formula	case	method	remark	result
(101) face of α-cristobalite (SiO2) bearing 4.9 NH2 groups per square nanometer	reaction N-H* + HfCl4 → N-HfCl3* + HCl, 10 Pa gas pressure, 1.63 nm² cell	transition-state theory on rev-vdW-DF2//r2SCAN+rVV10	this method missed its lab check on sticking probabilities; the slab has a lower form; the surface is metastable, as it has a lower form	activation energy for reaction out of the adsorbed state from the Arrhenius equation at 250 °C 1.00 eV; log10 of the surface reaction rate constant relative to the adsorbed state, k in s⁻¹, T = 250 °C 1.9; lg(k_rev/s⁻¹), T = 250 °C 11.7; log10 of the reactive uptake coefficient at 250 °C -3.0
amorphous Si3N4 with 4.3 NH2 and 4.3 NH per nm²	reaction N-H* + PCl3 → N-PCl2* + HCl, 1.16 nm² cell, gas at 10 Pa	transition-state theory on rev-vdW-DF2//r2SCAN+rVV10	this method missed its lab check on sticking probabilities; its edge-sharing tetrahedra may be unusually reactive; one patch of a glass that a learned potential made; the adsorbed molecule has a nearly broken bond; the slab has a lower form	activation energy for reaction out of the adsorbed state from the Arrhenius equation at 250 °C 0.28 eV; log10 of the surface reaction rate constant relative to the adsorbed state, k in s⁻¹, T = 250 °C 9.7